Simulation summary

heavily B-doped Si3Ge (P-4m2) with 1.56% substitution on the Ge sublattice (1.9×10²⁰ cm⁻³) (ordered alloy, periodically repeated neutral dopants, lattice constants fixed at the undoped r2SCAN values, no SOC) was studied in r2SCAN meta-GGA (remark: not checked against measurements), where its Fermi level below the valence band edge (undoped host with as many holes in rigid bands) equals 0.124 eV and its density of states at the Fermi level (undoped host with as many holes in rigid bands) equals 2.6e+21 per eV per cm³.
boron-doped zinc blende Al0.75Sc0.25N, 2.08 at.% on the cation sublattice (cell and ions relaxed to zero stress, single Al35Sc12BN48 SQS cell) was studied in r²SCAN+rVV10 (remark: not checked against measurements), where its energy relative to the wurtzite phase equals 96.7 meV per formula unit.
AlEt2Cl adsorbed on hydroxylated α-Al2O3(0001), with 15.3 bridging OH per nm² (coverage 0.73 per nm², intact) was studied in r²SCAN+rVV10, where its deformation energy of the surface equals 0.60 eV, its deformation energy of the adsorbate equals 0.80 eV, its interaction energy of the deformed adsorbate and surface equals -3.45 eV and its nonlocal dispersion term of the adsorption energy equals -0.50 eV.
Within PBE0-D3(BJ)//ωB97X-D3(BJ), gaseous Mo(NMe2) (name: (dimethylamido)molybdenum) (remark: not checked against measurements) is found to have a vertical ionization energy of 6.13 eV, an adiabatic ionization energy of 6.09 eV, a vertical electron affinity of 0.36 eV, an adiabatic electron affinity of 0.41 eV and an anion vertical detachment energy of 0.41 eV.
the aqueous cleavage of the Si-C bond of SiF3-CH3 (a cluster model of a low-k organosilicate) by water (helped by NH3) (3 further explicit waters, etchant at 1 mol/L, an alternative to the lowest path found, associative path) was studied in ωB97M-V/C-PCM//B3LYP-D4 (remark: this method missed its lab check), where its Gibbs energy barrier at 25 °C (largest rise from the reactants or any minimum reached first) equals 142.7 kJ/mol.
Within BEEF-vdW on rev-vdW-DF2 geometries, an ordered monolayer of the carboxylic acid C12H24O2 (R-COOH → RCOO* + H*, R = undecyl, H* on a surface anion) on bare monoclinic WO3(001) (remark: not checked against measurements; a small difference, which magnifies errors; at one density or more, protons moved, so the layer isn't quite the equation's product) is found to have a reaction energy per added molecule (on going from 1.84 to 3.69 per nm², negative if favourable) of -1.6 eV.
Within harmonic transition-state theory on optB88-vdW//rev-vdW-DF2, the reaction Ta(NH2)Cl2* → Ta(NH2)Cl* + Cl* on N-terminated ε-TaN(10-11) (remark: the same calculation in rev-vdW-DF2 missed its lab check on barriers) is found to have a log10 of the forward rate constant in s⁻¹ (200 °C) of 11.2, a log10 of the forward rate constant in s⁻¹ (300 °C) of 11.5, a log10 of the forward rate constant in s⁻¹ (400 °C) of 11.7 and a log10 of the backward rate constant in s⁻¹ (300 °C, per site at unit coverages) of 6.2.
the reaction HfBr* → Hf* + Br* on Si-terminated HfSi(210) (axes b < c < a) was studied in optB88-vdW//rev-vdW-DF2 (remark: this method puts whole depositions too far uphill), where its reaction energy (each species adsorbed separately) equals 0.94 eV.
A Si atom (in Cl4Si2; bonded to 2 Cl and Si, and to 2 Ru of the surface) of reacted Si2Cl6 (split into Cl4Si2 (on O and Ru) and 2 × Cl (on Ru)) on Ru(0001) surface with a 1/4 ML p(2×2) oxygen adlayer in hcp hollow sites (θ = 0.99 nm⁻²) was studied in r²SCAN+rVV10 (remark: other products may be lower), where its shortest bond length Si-Cl equals 2.07 Å, its longest bond length Si-Cl equals 2.21 Å, its bond length Si-Si equals 2.35 Å, its shortest bond length Si-Ru (to the surface) equals 2.36 Å, its longest bond length Si-Ru (to the surface) equals 2.67 Å and its height above the adsorbate-free surface's top heavy atom equals 1.0 Å.
Within HSE06 + Boltzmann transport with a constant relaxation time, Os2B3 (space group P63/mmc) (r²SCAN geometry) (remark: the same calculation in r2SCAN missed its lab check on Hall coefficients for a constant mean free path) is found to have an ordinary weak-field Hall coefficient at 295 K (negative if electron-like) (field along a) of 3.65 ×10⁻¹⁰ m³/C, an ordinary weak-field Hall coefficient at 295 K (negative if electron-like) (field along c) of -0.865 ×10⁻¹⁰ m³/C and an ordinary weak-field Hall coefficient at 295 K (negative if electron-like) (averaged over directions) of 2.15 ×10⁻¹⁰ m³/C.
Within ωB97M-V without VV10//ωB97X-D3(BJ), gaseous Al(O2CH) (name: (formato)aluminium) is found to have a dipole moment of 1.18 D.
SrAg2Si2 (space group I4/mmm) was studied in RPBE + Boltzmann transport (remark: the same calculation in r2SCAN missed its lab check), where its electron mean free path at 295 K, as ρλ over the phonon-limited resistivity (along a) equals 13.4 nm, its electron mean free path at 295 K, as ρλ over the phonon-limited resistivity (along c) equals 15.4 nm, its current-weighted electron mean free path at 295 K (along a) equals 14.1 nm and its current-weighted electron mean free path at 295 K (along c) equals 15.3 nm.
Within r²SCAN + Boltzmann transport with a constant mean free path, TlSr2CaCu2O7 (space group P4/mmm) (r2SCAN structure) (remark: this method missed its lab check; a component's sign depends on the scattering that is assumed; so anisotropic that a polycrystal's value can lie far from the mean) is found to have an ordinary weak-field Hall coefficient at 295 K (negative if electron-like) (field along a) of -12.0 ×10⁻¹⁰ m³/C, an ordinary weak-field Hall coefficient at 295 K (negative if electron-like) (field along c) of -0.672 ×10⁻¹⁰ m³/C and an ordinary weak-field Hall coefficient at 295 K (negative if electron-like) (averaged over directions) of -8.24 ×10⁻¹⁰ m³/C.
The reaction BuPO3H2 → O2P(OH)Bu* + H* (by O-H scission; BuPO3H2 = butylphosphonic acid) on OH-terminated wz-CoO(0001), 5.7 bridge-bonded OH per nm², a model for cobalt's native oxide (1.40 nm² surface unit cell, gas-phase pressure of 10 Pa) was studied in transition-state theory on rev-vdW-DF2//r²SCAN+rVV10 (remark: this method missed its lab check on sticking probabilities; an upper limit; no saddle was found; this method nearly closes the oxide's gap), where its log10 of the net rate per site in s⁻¹, ignoring competing reactions (150 °C) equals 4.3, its log10 of the net rate per site in s⁻¹, ignoring competing reactions (250 °C) equals 4.3, its log10 of the net rate per site in s⁻¹, ignoring competing reactions (350 °C) equals 4.0 and its log10 of the net rate per site in s⁻¹, ignoring competing reactions (450 °C) equals 1.6.
A C_Al center in wurtzite AlN (defects of charge +1 at 1×10²⁰ cm⁻³, no scattering by free electrons or holes, mean over crystal directions) was studied in r²SCAN + T-matrix and Boltzmann transport (remark: this method missed its lab check on dopants that give free carriers; the defect's scattering is probably a little low), where its lattice thermal conductivity at 200 K equals 440 W/(m K), its lattice thermal conductivity at 400 K equals 172 W/(m K) and its lattice thermal conductivity at 600 K equals 110 W/(m K).
the aqueous cleavage of the Ti-N bond of Ti(OH)3-NHTi(OH)3 (a cluster model of the oxidised surface of a nitride of Ti) by HF2⁻ with NH4⁺ (reactants plus 3 explicit H2O, preformed etchant complex conc. 1 M, incoming group attaches to the metal first) was studied in B3LYP-D4/C-PCM (remark: this method missed its lab check; the metal has fewer neighbors than in many solids, so may react far more easily than its film; the metal may hold too few waters; ωB97M-V's barriers on metals are below measured ones; forms with a further bridge, which can be much lower, were left out), where its Gibbs energy rise at 25 °C (between the two points that set ωB97M-V's barrier) equals 13.9 kJ/mol.
Within RPBE//rev-vdW-DF2, the decomposition of surface-bound W(C2H5)F2 to surface-bound W(C2H5)F and fluorine adatom on W(110) (remark: this method puts whole depositions too far uphill) is found to have a reaction energy (each species adsorbed separately) of -0.07 eV.
Within ωB97M-V//ωB97X-D3(BJ), the gas-phase dissociation AsHMe⁻ → AsMe⁻ + H (remark: not checked against measurements) is found to have a dissociation energy at 0 K of 3.05 eV.
Within rev-vdW-DF2//r²SCAN+rVV10, the reaction Ga(CH3)3(g) → Ga(CH3)2* + CH3* (dissociative adsorption) at neighbouring atoms of two dimers in one row (bare Ge and bare Ge) on otherwise H-terminated Si(001)-(2×1) (periodic surface cell, 2.36 nm²) (remark: not checked against measurements) is found to have a reaction energy (from the separated reactants to the product) of -2.36 eV.
a pair of neutral He and Ag atoms in vacuum (zero of energy at infinitely separated atoms, lowest electronic state obtained) was studied in scalar-relativistic CCSD(T) (remark: not checked against measurements), where its interaction energy (2.2 Å apart) equals 0.302 eV, its interaction energy (2.4 Å apart) equals 0.182 eV, its interaction energy (2.6 Å apart) equals 0.109 eV and its interaction energy (2.8 Å apart) equals 0.063 eV.
the decomposition of surface-bound CHC to surface-bound C2 and hydrogen adatom on Mo(321) was studied in rev-vdW-DF2 (remark: not checked against measurements), where its reaction energy (each species adsorbed separately) equals -0.21 eV.
Randomly located boron interstitial defects (B_i) in Al (space group Fm-3m) (2.9 defects per 100 lattice sites) was studied in DFT (PBEsol), where its shortest distance from B to the nearest B equals 3.17 Å, its shortest distance from B to the nearest Al equals 2.09 Å and its shortest distance from Al to the nearest Al equals 2.70 Å.
Within ωB97X-D3(BJ), an intermediate formed when WOCl4 undergoes gas-phase ligand exchange with Al(CH3)3 to yield WO(CH3)Cl3 and Al(CH3)2Cl (singlet, with both the reactant and the product bonds) is found to have a W-Cl distance (bond that the reaction breaks) of 2.47 Å, a W-Cl Mayer bond order (bond that the reaction breaks) of 0.62, a Al-C distance (bond that the reaction breaks) of 2.06 Å, a Al-C Mayer bond order (bond that the reaction breaks) of 0.65, a W-C distance (bond that the reaction forms) of 2.52 Å and a W-C Mayer bond order (bond that the reaction forms) of 0.47.
a polar orthorhombic Hf0.5Zr0.5O2(001) thin film (space group Pca2_1) with silicon-terminated CoSi2(001) top and bottom electrodes shorted together (8 cation planes thick, ordered alloy, fluorite-type CoSi2 strained to fit the film, abrupt single-domain model, polarization counted from cubic fluorite, with 1 O removed for each outermost cation at its top interface, polarized away from the top interface) was studied in r²SCAN+rVV10 (remark: not checked against measurements), where its mean out-of-plane polar cation-anion offset in the bulk equals 0.29 Å.